DFT results

DFT (LDA) run on AlBN₂ [P3m1] finished: computed E_gap = 4.01 eV